{"compound": "ZnZr4N3", "space_group": "P63/mmc", "system": "along: 0 0 1", "method": "r2SCAN meta-GGA", "ideal tensile strength [GPa]": 21.3, "tensile strain at the peak stress [%]": 16}
{"compound": "La2Pt3Ge", "space_group": "Pmm2", "method": "r2SCAN+rVV10", "volume [Å³ per atom]": 22.3}
{"compound": "In2Ge2O7", "space_group": "Fd-3m", "method": "a search for surface states (r2SCAN)", "calculated semilocal surface band gap [eV]": 1.73}
{"compound": "(010) HfTaB3 surface", "space_group": "Cmcm", "system": "slab: large", "method": "RPBE", "adsorption energy of OH by RPBE [eV]": -1.942}
{"compound": "(0001) Ta2Mo3Si surface", "space_group": "P63/mmc", "method": "r2SCAN+rVV10", "work function [eV]": 4.13}
{"compound": "YPd4Si2", "space_group": "Pnma", "method": "r2SCAN meta-GGA", "bulk modulus [GPa]": 145}
{"compound": "(101) Li2BaSiSe4 surface", "space_group": "I-42m", "method": "r2SCAN meta-GGA", "surface energy [J/m²]": 0.51}
{"compound": "Sr2LaGaO5", "space_group": "Ima2", "method": "HSE06 hybrid DFT", "net moment [μB per atom]": 0.00}
{"compound": "Tb2Ir2Hg", "space_group": "C2/c", "system": "(010) surface", "method": "r2SCAN meta-GGA", "surface energy [J/m²]": 1.26}
{"compound": "LiVSiO4", "space_group": "Pnma", "method": "r2SCAN+U", "shear modulus [GPa]": 78, "Young's modulus [GPa]": 197}
{"compound": "MoN2", "space_group": "P-6m2", "method": "r2SCANh", "calculated band gap [eV]": 1.40}
{"compound": "Sc2Ti3Ge4", "space_group": "Pnma", "method": "r2SCAN meta-GGA", "largest atomic moment [μB]": 0.64, "magnetisation [T]": 0.16, "size of the spin polarisation at Fermi level [%]": 4, "lead of parallel spins over the best other order [meV per magnetic atom]": 10}
{"compound": "Cu5FeO8", "space_group": "P-1", "method": "r2SCAN+U", "shear modulus [GPa]": 46, "Young's modulus [GPa]": 123}
{"compound": "Ba2PtO3", "space_group": "Immm", "method": "r2SCAN meta-GGA", "bulk modulus [GPa]": 101}
{"compound": "Cu2InAlSe4", "space_group": "I-4", "method": "HSE06+D3", "calculated least direct gap [eV]": 1.66, "calculated band gap with spin-orbit coupling [eV]": 1.59, "density [g/cm³]": 5.44, "energy above competing phases [meV/atom]": 2}
{"compound": "(132) La3InN surface", "space_group": "Cmcm", "method": "r2SCAN meta-GGA", "work function [eV]": 2.54}
{"compound": "(211) B2 OsAl surface", "method": "r2SCAN+rVV10", "work function [eV]": 5.06}
{"compound": "La3Os2O10", "space_group": "C2/m", "method": "r2SCAN meta-GGA", "calculated band gap [eV]": 0.30}
{"compound": "CdBe4Te5", "space_group": "I-4m2", "method": "DD-RSH-CAM with spin-orbit coupling", "calculated excess of the least direct gap over the band gap by DD-RSH-CAM [eV]": 0.00}
{"compound": "Ni3RhSi8", "space_group": "Pm-3m", "method": "r2SCAN meta-GGA", "calculated band gap [eV]": 0.00}
{"compound": "HgZn3Te4", "space_group": "Pmn21", "system": "Sn on Te's site", "method": "r2SCAN+rVV10, against HSE06's band edges", "defect's donor level, below the conduction-band bottom [eV]": 1.37, "defect's acceptor level, above the valence-band top [eV]": 0.82, "defect's deepest level, from the nearer band edge [eV]": 0.82}
{"compound": "Sc3TiO6", "space_group": "Ia-3", "method": "r2SCAN meta-GGA", "mean surface energy of the equilibrium shape [J/m²]": 1.084, "flatness of the equilibrium shape": 1, "elongation of the equilibrium shape": 1, "formation energy of a 5 nm particle [eV per atom]": -3.558}
{"compound": "Sc6FeSb2", "space_group": "P-62m", "method": "DFT (PBEsol)", "shear modulus [GPa]": 49, "Young's modulus [GPa]": 124}
{"compound": "(131) Bi2TeO6 surface", "space_group": "Cmce", "method": "r2SCAN meta-GGA", "remark": "with the H2O and NH3 split", "adsorption energy of H2O on a metal or metalloid ion less that of NH3 [eV]": -0.34}
{"compound": "Li2SrGeTe4", "space_group": "I-42m", "method": "r2SCAN+rVV10", "volume [Å³ per atom]": 30.1}
{"compound": "CdZn4Te5", "space_group": "P3m1", "method": "r2SCAN+rVV10", "energy of formation [eV per atom]": -0.51}
{"compound": "Li2Mg3Cl8", "space_group": "C2/m", "method": "r2SCAN+rVV10", "bulk modulus [GPa]": 31}
{"compound": "Cd2SiO4", "space_group": "R-3", "method": "r2SCAN meta-GGA", "calculated band gap [eV]": 2.29}
{"compound": "MgHgCd2Te4", "space_group": "I-42m", "system": "neutral Cd-site vacancy (V_Cd), under cadmium-rich conditions", "method": "r2SCAN+rVV10", "defect formation energy [eV]": 2.79}
{"compound": "AlSiTe", "space_group": "R-3m", "method": "derived from a search for surface states (r2SCAN)", "share of the crystal's semilocal gap that the face keeps [%]": 100}
{"compound": "LiLa8Hf15Ir16", "space_group": "P-4m2", "method": "DFT (PBEsol)", "volume [Å³ per atom]": 21.7}
{"compound": "ScPuO4", "space_group": "P2/c", "method": "r2SCAN meta-GGA", "density [g/cm³]": 8.48, "energy above competing phases [meV/atom]": 20, "cohesive energy [eV/atom]": 6.48}